Computed values

Crystal & Symmetry & System & Theory & Remark & Result & measured \\
\hline
(110)-oriented Au$_{3}$Cu$_{2}$ surface & I4/mmm, No. 139 & 6.0 Å film & BEEF-vdW & doubtful: it includes the strain energy of another functional's geometry & surface energy 0.99 J/m2 & Cu0.4Au0.6 (alloy): mean surface energy 0.91 J/m² (1123 K) \\
ZrPdSb & Pnma, No. 62 & - & OFR2 & - & density of states within about 0.4 eV of the Fermi level 0.506 states/eV per atom & - \\
(110)-oriented NbRh surface & Pmma, No. 51 & 6.5 Å film & HSE06 & - & density of states within about 0.2 eV of the Fermi level 0.663 states/eV per atom & - \\
Ba$_{2}$CaS$_{3}$ & P$\bar{3}$m1, No. 164 & Sb at the S position (next to 3 Ba and 3 Ca), 1 in 12 & B3LYP & doubtful & calculated widest gap near the Fermi level 1.156 eV & - \\